Computed values

Fe3Ni3Au2 (P2/m) was studied in PBEsol (remark: doubtful: it includes the strain energy of another functional's geometry), where its E_mix (ref. Fe3Ni5 and Fe3Au5, both P2/m) equals 76.73 meV atom⁻¹.
Within PET-OMat-S (machine-learned potential), Fe3Ni2Au3 (P2/m) (remark: doubtful: the cell and its end members may not have kept one structure) is found to have an E_mix (ref. Fe3Ni5 and Fe3Au5, both P2/m) of 13.93 meV atom⁻¹.